Computed values

r²SCAN+rVV10 run on α-cristobalite SiO₂(101) surface with 4.9 single silanol groups per nm², band of the Si-O stretch of OH bonded to Si (mixed with the motion of the slab's own bonds; one mode per cell) at the reacting site after the step O-HfCl3* + H2 → O-HfHCl2* + HCl (earlier: HfCl4 binds at O-H and loses Cl as HCl), in-plane cell area of 1.6 nm² (remark: not checked against measurements; the product may have lower forms) finished: infrared intensity (per cell, field normal to the surface) = 21 km/mol
r²SCAN+rVV10 run on (2×1)-reconstructed Si(100) surface with each dimer atom capped by a single H, band of the symmetric stretch of H bonded to Ru and Si (mixed with the antisymmetric stretch of H bonded to Ru and Si; one mode per cell) at the reacting site after the step Si-H* + Ru(EtCp)(dmpd) → Si-Ru(EtCp)* + Hdmpd (dmpd = 2,4-dimethylpentadienyl), in-plane cell area of 1.2 nm² (remark: not checked against measurements; the product may have lower forms) finished: infrared intensity (per cell, field normal to the surface) = 8.9 km/mol